{"compound": "AlEt3 adsorbed on α-cristobalite SiO2(101) with 4.9 single silanols per nm²", "system": "coverage 0.61 per nm², intact", "method": "rev-vdW-DF2//r2SCAN+rVV10", "remark": "the same calculation in r2SCAN+rVV10 missed its lab check; counts from the monomer, though the vapour can be largely dimers", "E_slab+ads − E_slab − E_ads,free [eV]": -1.15}
{"compound": "B2H6/m-HfO2(-111) (clean surface)", "system": "adsorbed as the whole molecule, 0.76 per square nanometre", "method": "RPBE-D3//r2SCAN+rVV10", "remark": "not checked against measurements; at best metastable, as a reacted form is lower in r2SCAN+rVV10", "E_slab+ads − E_slab − E_ads,free [eV]": -0.49}
{"compound": "CF2/Si(100)-(2×1)-H (one H bonded to each dimer atom)", "system": "adsorbed as the whole molecule, 0.85 per square nanometre", "method": "rev-vdW-DF2//r2SCAN+rVV10", "remark": "not checked against measurements; at best metastable, as a reacted form is lower in r2SCAN+rVV10", "E_slab+ads − E_slab − E_ads,free [eV]": -0.16}
{"compound": "hydroxylated α-Al2O3(0001) (15.3 bridging OH per nm²) with adsorbed Co(CO)3(NO)", "system": "adsorbed as the whole molecule, 0.73 per square nanometre", "method": "HSE06-D3//r2SCAN+rVV10", "remark": "not checked against measurements", "E_slab+ads − E_slab − E_ads,free [eV]": -0.56}
{"compound": "aniline adsorbed on fluorinated anatase TiO2(101), with 5.2 terminal F and 5.2 bridging F per nm²", "system": "coverage 0.86 per nm², intact", "method": "HSE06-D3//r2SCAN+rVV10", "remark": "not checked against measurements; the program warned about an electronic state; the gap nearly closes, so it's sensitive to the cell and method", "E_slab+ads − E_slab − E_ads,free [eV]": -0.73}
{"compound": "EtSH adsorbed on β-Si3N4(0001) with 6.0 OH and 6.0 NH per nm²", "system": "adsorbed as the whole molecule, 0.67 per square nanometre", "method": "RPA@PBEsol//r2SCAN+rVV10", "remark": "not checked against measurements; the surface is metastable, as it has a lower form", "E_slab+ads − E_slab − E_ads,free [eV]": -0.37}
{"compound": "CH4 on Co(0001)", "method": "optB88-vdW//rev-vdW-DF2", "remark": "the same calculation in rev-vdW-DF2 missed its lab check", "chemisorption or physisorption energy (negative if bound) [eV]": -0.17}